DFT results

1. HgZn5Se6 (space group P1, #1), Cu substituting for Zn (site 1 of 5), 1 in every 20 substituted: r2SCAN+SOC (remark: doubtful: it includes the strain energy of another functional's geometry) ΔE_sub 1.71 eV
2. Sc3Ir2Zn (space group P4/mmm), neutral Ir-on-Sc antisite (14-fold site), 24-atom cell: DFT-HSE06 near-Fermi-level density of states (DOS, window half-width ≈ 0.4 eV) 0.252 states/eV per atom
3. Hf2TaPt9 (space group P4/mmm, #123), Mo substituting for Hf, 1 in every 4 substituted: PBEsol+DMFT max. long-lived d moment (PM state) 2.673 μ_B, largest instantaneous d-shell moment m_inst 3.042 μ_B
4. CoNi2(0 0 1) surface (space group I41/amd, #141), thickness t = 20.7 Å: BEEF-vdW (remark: doubtful: it includes the strain energy of another functional's geometry) E_surf 2.38 J m-2
5. ScCuOS(1 0 1) surface (space group P4/nmm, #129), thickness t = 6.6 Å: DFT (LDA) (remark: doubtful: the cells may differ in a second way, such as a distortion that only some of them made, so their differences needn't come from the stated change) calculated VBM–CBM gap 1.04 eV
6. post-perovskite NaZnF3 (space group Cmcm), neutral H interstitial, 30-atom cell: AM05 (remark: doubtful) total spin magnetic moment of the cell 0.226 μ_B, largest single-site spin moment (m_max) 0.046 μ_B
7. VS (space group Pnma), (110) surface, 8.3 Å film: DFT-HSE06 calculated VBM–CBM gap 0.00 eV
8. AgCu6(0 1 0) surface (space group Immm, #71), thickness t = 3.5 Å: DFT-r2SCAN work function 4.56 eV
9. ZnTiNb2O8 (space group P2), neutral Ti-on-Nb antisite (4-fold site), 24-atom cell: mBEEF total spin magnetic moment of the cell 1 μ_B
10. La2PtPdP2 (space group P-6m2), Se substituting for P (next to 3 Pd), 1 in 8: r2SCAN+SOC near-Fermi-level density of states (DOS, window half-width ≈ 0.4 eV) 0.417 states/eV per atom
11. MoIr3 (space group P63/mmc): WC near-Fermi-level density of states (DOS, window half-width ≈ 0.4 eV) 0.642 states/eV per atom
12. Ti7As2S2 (space group Imm2, #44), neutral vacant Ti site (3-fold site), 33-atom supercell, elemental reference states: DFT-PBEsol ΔE_f 2.88 eV
13. CaAu2Al(1 0 0) surface (space group Pnma, #62), thickness t = 7.5 Å: r2SCAN+SOC calculated VBM–CBM gap 0.00 eV
14. Hf2WTiO8(0 1 0) surface (space group Cmm2, #35), thickness t = 10.1 Å: DFT-HSE06 magnetization M 0.11 μB/atom
15. CoPt3Se6 (space group R-3, #148): PBEsol+DMFT max. long-lived d moment (PM state) 0.537 μ_B, largest instantaneous d-shell moment m_inst 1.458 μ_B, ratio of the quasiparticle effective mass to the band mass 1.349
16. TiWN2 (space group P3m1, #156): DFT-PBEsol near-Fermi-level density of states (DOS, window half-width ≈ 0.4 eV) 0.574 states/eV per atom
17. Sr3PtAlIn2Sn2 (space group Amm2, #38): r2SCAN-L near-Fermi-level density of states (DOS, window half-width ≈ 0.4 eV) 0.446 states/eV per atom, Sr3PtIn3Sn2–Sr3PtAl3Sn2 mixing energy (P-62m endmembers as reference) 2.723 meV per atom
18. Ru3AuAl4 (space group Pmmm, #47), Ga substituting for Al (next to 6 Al and 8 Ru), 1 in every 16 substituted: r2SCAN+SOC near-Fermi-level density of states (DOS, window half-width ≈ 0.4 eV) 0.247 states/eV per atom
19. SrCa3Ag8Al8 (space group I4mm): PET-MAD-S 1.6 (machine-learned potential) bulk modulus 63 GPa
20. VGe2O6(0 0 1) surface (space group C2/c, #15), thickness t = 5.2 Å: DFT (LDA) (remark: doubtful: the gap is so narrow that the bands may be crossed or inverted) calculated minimum vertical band gap 0.073 eV
21. Cs2InCrI3Cl3 (space group Fmm2, #42): MACE-MPA-0 (machine-learned potential) E_form -1.29 eV atom⁻¹
22. Ca3RhZn3 (space group P-1), neutral Zn vacancy (7-fold site), 28-atom cell: HISS near-Fermi-level density of states (DOS, window half-width ≈ 0.4 eV) 0.462 states/eV per atom
23. YSc4N5(1 0 0) surface (space group I4/m, #87), thickness t = 10.8 Å: DFT (LDA) electron affinity (EA) 3.61 eV
24. BiI (space group P-1), neutral I vacancy (site 3 of 4), 32-atom cell, Bi-rich: rVV10 ΔE_f 1.30 eV